Computed values

At the DFT-r2SCAN level, C54 TiSi2(001) with one adsorbed H atom per cell (157 Å² surface cell, with a the shortest axis and c the longest) (remark: the bare face reconstructs in this cell) shows a mean length of the Si–H bonds joining the added atoms to the substrate of 1.64 Å and a mean length of the Ti–H bonds joining the added atoms to the substrate of 2.01 Å.